Computed values

| Formula | Functional | Remark | Length of the breaking Ir-C bond in the transition state [Å] | Magnitude of the TS imaginary frequency with the slab atoms held fixed [cm^-1] | Q_ads^TS (Bader, net) [e] | Zero-point vibrational energy correction to the forward reaction barrier [eV] |
|---|---|---|---|---|---|---|
| Ir(cyclo[CH2CH2CHCHCH2CHCHCH])(MeCp)* → Ir(MeCp)* + cyclo[CH2CH2CHCHCH2CHCHCH]* on Ir(100) | rev-vdW-DF2 | close to its periodic image, so may depend on the cell's size; DFT didn't follow the whole path | 3.02 | 112 | -0.43 | -0.01 |